Simulation summary

## tetragonal In2CN (P4/mmm)
PET-MAD-S 1.6 (machine-learned potential) results
volume per atom: 13.1 Å^3/atom

## tetragonal NaBiRu2O6 (P4/mmm)
MACE-MPA-0 (machine-learned potential) results
isotropic shear modulus μ (Hill approximation): 45.22 GPa
Young's modulus (Voigt–Reuss–Hill average): 124.1 GPa
C11: 218.7 GPa
C12: 98.06 GPa
C13: 150.5 GPa
C33: 259.7 GPa

## trigonal HfMoN2 (P3m1), -2.4% (0001) biaxial strain
DFT (PBEsol) results
cell parameter a: 2.868 Å
unit-cell parameter c: 17.39 Å
volumetric mass density: 12.17 g/cc
avg. NN distance rNN: 2.186 Å
minimum distance from Mo to its nearest neighbors: 2.161 Å
d_max from Mo to its first coordination shell: 2.172 Å

## cubic Hg4TeO7 (F-43m)
DFT-LDA results
cell parameter a: 9.268 Å
volumetric mass density: 8.695 g/cc